First-principles data

formula, symmetry, theory, remark, enthalpy of formation [eV atom⁻¹], expt.
NaPF4, "Cmcm, no. 63", PBE+D3(BJ), -, -2.46, -
MnHg2Pb2, Fmmm, vdW-DF-C09, -, 0.25, -
stishovite (SiO2), "P42/mnm, no. 136", LDA, doubtful: it includes the strain energy of another functional's geometry, -3.16, "formation enthalpy = -874.4 kJ/mol, or -3.0207 eV/atom (stishovite, 298 K)"
SbB3N4, "P-6m2, no. 187", rVV10, -, 1.12, -
HfZr2TiSi4, Pm, revTPSS, doubtful: it includes the strain energy of another functional's geometry, -0.98, -
B4NPAs2, "R3m, no. 160", r2SCAN, -, -0.05, -
SrCdF4, "P4/mmm, no. 123", r2SCAN+D3(BJ), doubtful: it includes the strain energy of another functional's geometry, -3.33, -
Ti3Co3GeSi2, "P-62m, no. 189", revTPSS, doubtful: it includes the strain energy of another functional's geometry, -0.78, -